Computed values

Formula, Case, Method, Remark, Electric quadrupole coupling constant C_Q of the O-17 nucleus [MHz]
low-density a-InGaZnO4 (ρ = 5.24 g/cm³), "O atom (bonded to 2 Ga and 1 Zn at 1.84 to 1.97 Å), sample 2, generated by quenching, no defect introduced", HSE06 on r2SCAN geometries, such values missed their lab check; a learned potential made the glass, 4.55